First-principles data

InSBr (space group Pmmn) | r²SCAN+rVV10 | theoretical EP at the smallest direct gap: 0.00 eV
Mg2SnSe4 (space group Pnma) | DFT-r2SCAN | optical dielectric constant: 6.14 | frequency of the lowest-lying optic mode at the zone centre: 38 cm-1 | highest zone-centre phonon wavenumber with the longitudinal-optical (LO) correction: 315 cm-1
NaCdSb (space group F-43m) | DFT-r2SCAN | Q_LSP (−ε′/ε″) at 250 nm: 0.80 | R at 250 nm: 59 % | visible light transmission (VLT) at 10 nm film thickness: 34 % | absolute reflectance anisotropy between polarizations at 250 nm: 0 points
YCuPb (space group P63mc) | DFT-r2SCAN | D_calc: 8.89 g/cm^3 | energy above the convex hull of competing phases: 21 meV atom⁻¹ | cohesive energy: 4.12 eV/atom | DOS at EF: 0.12 per eV per atom
Ga2GeSe2 (space group P3m1) | r²SCAN with spin-orbit coupling | electronic band gap Eg at the r²SCAN+SOC level: 0.64 eV
Ba2BiGaO6 (space group Fm-3m) | DFT-r2SCAN | volume per atom: 13.9 Å3/atom
Na2PdH4 (sodium palladium hydride) (space group I4/mmm) | DFT-r2SCAN | D_calc: 2.86 g/cm^3 | energy above the convex hull of competing phases: -21 meV atom⁻¹
CsRhS2 (cesium rhodium sulfide) (space group R-3m) | DFT-r2SCAN (remark: without LO-TO splitting) | top zone-centre optical mode: 320 cm-1